{"formula": "ordered Sn₂Se₀.₅S₂.₅", "sg": "Pm", "xc": "r²SCAN+D3(BJ)", "mean separation ⟨d⟩ between selenium and its 3 closest neighbors [angstrom]": 2.709, "mean separation ⟨d⟩ between sulfur and its 3 closest neighbors [angstrom]": 2.680}
{"formula": "Ba₂Cu₂SSe₂", "sg": "C2/m", "xc": "DFT (r2SCAN)", "mean separation ⟨d⟩ between selenium and its 3 closest neighbors [angstrom]": 2.545}
{"formula": "ordered GeSe₀.₅S₀.₅", "sg": "Cm", "xc": "r²SCAN+rVV10", "mean separation ⟨d⟩ between selenium and its 3 closest neighbors [angstrom]": 2.543, "mean separation ⟨d⟩ between sulfur and its 3 closest neighbors [angstrom]": 2.423}
{"formula": "MoSe₃TeW", "sg": "Pm", "xc": "r²SCAN+rVV10", "mean separation ⟨d⟩ between selenium and its 3 closest neighbors [angstrom]": 2.535, "mean separation ⟨d⟩ between tellurium and its 3 closest neighbors [angstrom]": 2.708}
{"formula": "TaPt2Se2S3Te", "sg": "Cm", "xc": "r²SCAN+D3(BJ)", "mean separation ⟨d⟩ between selenium and its 3 closest neighbors [angstrom]": 2.539, "mean separation ⟨d⟩ between sulfur and its 3 closest neighbors [angstrom]": 2.473}
{"formula": "ZnInAlSeS3", "sg": "P1", "xc": "hybrid DFT (HSE06)", "mean separation ⟨d⟩ between selenium and its 3 closest neighbors [angstrom]": 2.482}
{"formula": "Al₂SSeTe", "sg": "Cc", "xc": "DFT (r2SCAN)", "mean separation ⟨d⟩ between selenium and its 3 closest neighbors [angstrom]": 2.451, "mean separation ⟨d⟩ between tellurium and its 3 closest neighbors [angstrom]": 2.638}
{"formula": "PdNb2S4Se2", "sg": "C2/m", "xc": "r²SCAN+D3(BJ)", "mean separation ⟨d⟩ between selenium and its 3 closest neighbors [angstrom]": 2.566}